First-principles data

[DFT (r2SCAN)] Pt2Co [I4/mmm], biaxially strained by +2% in the (001) plane: net spin moment = 0.93 μ_B/atom
[HSEsol] AlTlAgNaS4 [I-4]: theoretical minimum direct band gap = 2.332 eV
[DFT (PBEsol)] fluorite AmO2, biaxially strained by +1.5% in the (001) plane (remark: without LO-TO splitting): highest Γ-point phonon frequency = 447 cm^-1
[HISS] Ru2LaSrGe2 [P4mm], +4.5% shear deformation between [100] and [001]: theoretical energy band gap = 0.00 eV